A15 niobium-germanium (space group #223), Ta atom occupying a Ge lattice site, sublattice concentration 1/8
functional: r2SCAN meta-GGA
density of states within about 0.4 eV of the Fermi energy: 0.912 states/eV per atom